Sn3GeO8 in Immm by rev-vdW-DF2 -> average volume per atom 11.7 Å³/atom
CsCl-type AuSc by r²SCAN -> density ρ 10.37 g cm⁻³, energy of cohesion 4.58 eV per atom, total density of states (TDOS) at E$_{F}$ 0.587 per eV per atom
trigonal Ga$_{3}$Ni$_{2}$ (11-20) in P-3m1, no spin by r²SCAN -> E$_{surf}$ 1.41 J/m2
cubic La$_{3}$As$_{4}$ in I-43d by r²SCAN -> ΔE$_{f}$ -1.36 eV per atom
GdCuSn in P63mc by r²SCAN -> average volume per atom 22.0 Å³/atom
RuPd15B8 in Cm by r²SCAN -> total magnetic moment per atom 0.00 μB per atom
tetragonal GaNaGeS$_{4}$ in I-4 by r2SCAN+rVV10 -> density ρ 2.95 g cm⁻³, signed distance to the hull of all other phases (positive above) 21 meV per atom, energy of cohesion 3.75 eV per atom
KTlSbF5 in Cmcm by r²SCAN -> bulk modulus K 20 GPa